crystal; space group; theory; result
trigonal AlGa5N6; P3m1; GFN1-xTB (tight binding); average volume per atom 12.8 Å3/atom
NaSi5; P-421m; r²SCAN; "mass per unit volume 2.500 g/cm3; avg. NN distance rNN 2.415 Å; a 5.365 Å; lattice parameter c 7.543 Å; mean first-shell distance ⟨R⟩ for the Si site 2.579 Å"